Simulation summary

Task: estimate the DFT (PBEsol) result for CsCdAlP₂ (space group C2/m).
Answer: enthalpy of formation -0.38 eV/atom

Q: What does HSE12 give for InGaSeTe (space group R3m)?
A: The theoretical minimum vertical band gap is 0.500 eV.

Task: estimate the DFT (PBEsol) result for HfTa₃Nb₃C₇ (space group R3m) (under an applied pressure of 7.5 GPa).
Answer: mean atomic volume 10.9 Å3/atom

Q: What does PET-MAD-S 1.6+D3(BJ) (machine-learned potential) give for CsK₂I₃ (space group P3̄m1)?
A: The enthalpy of formation is -1.94 eV/atom.

Q: What does HSE06 hybrid DFT give for PbNb₂O₆ (space group Pmma)?
A: The theoretical VBM–CBM gap is 2.92 eV.

Q: What does PET-OMat-S (machine-learned potential) give for HgCd₅S₂Te₄ (space group P3m1)?
A: The VRH shear modulus G is 13.58 GPa, the E_Hill is 36.46 GPa, the elastic stiffness constant C11 is 57.03 GPa, the elastic stiffness constant C12 is 31.23 GPa, the elastic stiffness constant C13 is 25.84 GPa and the elastic stiffness constant C33 is 66.31 GPa.

Q: What does DFT (PBEsol) give for HfNi₇ (space group P6̄m2)?
A: The D(E) averaged from about 0.2 eV below to about 0.2 eV above E_F is 1.537 states/eV per atom, the spin polarization around the Fermi energy is -45.12 %, the VRH shear modulus G is 72.01 GPa, the E_Hill is 193.8 GPa, the elastic stiffness constant C11 is 305.0 GPa and the elastic stiffness constant C12 is 169.3 GPa.

Task: estimate the HSEsol result for GaAl5As4Sb2 (space group P3m1).
Answer: theoretical VBM–CBM gap 0.54 eV

Q: What does DFT (PBEsol) give for SnHgZn₂S₄ (space group I4̄2m)?
A: The hole effective mass (harmonic mean over directions) is 1.250 mₑ.

Q: What does OFR2 give for Zr₁₂AlGaO₂ (space group R3̄) (+1% isotropic strain within the (0001) plane)?
A: The theoretical VBM–CBM gap is 0.00 eV.

Task: estimate the DFT (PBEsol) result for Y₃NiZn₂Al₃ (space group P6̄2m) (uniaxial strain ∥ [0001]: -1%).
Answer: D(E) averaged from about 0.2 eV below to about 0.2 eV above E_F 0.675 states/eV per atom, E_strained − E_unstrained 0.178 meV atom⁻¹ and uniaxial stress (tension positive) -0.362 GPa

Task: estimate the r2SCAN meta-GGA result for TaNbW₂Ru₄Co₈ (space group I4mm).
Answer: enthalpy of formation 0.02 eV/atom

Q: What does GFN1-xTB (tight binding) give for W₃Se₃S₂Te (space group Cm) (remark: doubtful: it relaxed to a cell whose proportions differ from the given one's by over 8%)?
A: The theoretical minimum vertical band gap is 1.361 eV.

Task: estimate the MACE-MPA-0 (machine-learned potential) result for ZnCdGe2P3As (space group P1).
Answer: enthalpy of formation -0.14 eV/atom

Task: estimate the DFT (PBEsol) result for W₂CoPt₉ (space group P4/mmm).
Answer: lowest ω_opt(Γ) (< 0 if imaginary) 61.80 cm-1

Q: What does HSE06+D3(BJ) give for C6H16ClN (space group P31c)?
A: The theoretical minimum vertical band gap is 7.382 eV.

Q: What does MS1 give for CrCoCuIn (space group P4/nmm)?
A: The theoretical VBM–CBM gap is 0.00 eV.

Q: What does r2SCAN meta-GGA give for RuNi₃Ge₂Si₂ (space group Amm2) (uniaxial strain ∥ [010]: -2%)?
A: The mean atomic volume is 12.6 Å3/atom.

Task: estimate the HSE06 hybrid DFT result for Sc₄Ag₂InAl (space group R3̄m) (remark: doubtful: it includes the strain energy of another functional's geometry).
Answer: enthalpy of formation -0.43 eV/atom

Task: estimate the AM05 result for Hf₃TaMn₄ (space group P4/mmm).
Answer: D(E) averaged from about 0.2 eV below to about 0.2 eV above E_F 1.030 states/eV per atom

Task: estimate the TM result for Rh₃PtAl₄ (space group R3̄m).
Answer: D(E) averaged from about 0.2 eV below to about 0.2 eV above E_F 0.658 states/eV per atom

Q: What does SCAN give for Cd₃ZnS₃Te (space group P3m1) (under an applied pressure of 3 GPa) (remark: doubtful: the gap is so narrow that the bands may be crossed or inverted)?
A: The theoretical VBM–CBM gap is 0.12 eV.

Task: estimate the mBEEF result for VTaCTe₂ (space group P3m1).
Answer: D(E) averaged from about 0.2 eV below to about 0.2 eV above E_F 0.342 states/eV per atom

Q: What does Stillinger-Weber (force field) give for Hg₃STe₂ (space group Imm2)?
A: The lowest ω_opt(Γ) (< 0 if imaginary) is 46.95 cm-1.

Q: What does r²SCAN+D3(BJ) give for C₃₈H₄₀Cl₆N₆O₂S₂ (space group P1̄) (remark: doubtful: the cell isn't fully relaxed)?
A: The hole effective mass (harmonic mean over directions) is 0.984 mₑ.

Q: What does HSE06 hybrid DFT give for CuNiO₂ (space group I4₁22) (+2% isotropic strain within the (100) plane)?
A: The theoretical VBM–CBM gap is 0.00 eV.
In experiments on CuNiO2 (phase not stated), the band gap is 2.4 eV (sol-gel film on p-Si).

Q: What does r2SCAN meta-GGA give for Ru₂PtNiSi₄ (space group Amm2)?
A: The density ρ is 9.042 g cm⁻³, the mean nearest-neighbour distance is 2.388 Å, the unit-cell edge length a is 3.408 Å, the lattice constant b is 6.036 Å, the lattice constant c is 10.15 Å and the mean distance d_avg of the 11 nearest atoms from the Ru site is 2.679 Å.

Q: What does DFT-LDA give for V₆MoFe (space group Pm3̄) (remark: doubtful: it includes the strain energy of another functional's geometry)?
A: The enthalpy of formation is -0.05 eV/atom.

Task: estimate the PET-OMAD-S (machine-learned potential) result for Ba₂CuO₃ (space group Immm) (uniaxial strain ∥ [010]: -2.4%).
Answer: mean atomic volume 16.5 Å3/atom

Q: What does SCAN give for HfRh₆Ga (space group P4/mmm)?
A: The D(E) averaged from about 0.2 eV below to about 0.2 eV above E_F is 0.754 states/eV per atom.

Task: estimate the DFT (PBEsol) result for TlNa₄Cl₅ (space group Immm).
Answer: bulk modulus 24 GPa

Q: What does RPA@r²SCAN give for In₂SeS (space group Cm)?
A: The enthalpy of formation is -0.67 eV/atom.